First-principles data

[HLE17] Co1 Ir1 Si1 (#129), silver dopant on an iridium site (AgIr), 1 out of 8 (remark: doubtful: a missing or small moment may come from starting with too little spin, or none): density of electronic states g(E) within roughly 0.4 eV on either side of the Fermi level = 0.981 states/eV per atom